Calculated properties

[r2SCAN] VRuAs (space group F-43m): bulk elastic modulus = 198 GPa
[LDA] CoPtSi (cobalt platinum silicide) (space group F-43m), cell parameters taken from IrPtSi: lowest ω_opt(Γ) (< 0 if imaginary) = 191.5 1/cm